Computed values

PBEsol+D3(BJ) predicts that trigonal Ga<sub>3</sub>AlSe<sub>2</sub>S<sub>2</sub> [P3m1] (remark: doubtful: it includes the strain energy of another functional's geometry) has a formation energy of -0.7 eV/atom.